First-principles data

GdRu3Si2 (No. 191); r²SCAN; bulk modulus: 192 GPa
La2Au7Sb3 (No. 12), spin polarization neglected; r²SCAN; bulk modulus: 84 GPa
DyNi4B4 (P42/nmc); GGA-PBE; bulk modulus: 209 GPa
Na2La2Ti3O10 (I4/mmm); r²SCAN; bulk modulus: 135 GPa
Dy2PdPt3In2 (No. 160); GGA-PBE; bulk modulus: 119 GPa
hexagonal ReB2 (No. 194); GGA-PBE; bulk modulus: 339 GPa [lab value: bulk modulus 334 GPa]
ScPt2Si (No. 63); r²SCAN; bulk modulus: 189 GPa
GdN (Fm-3m); r²SCAN; bulk modulus: 159 GPa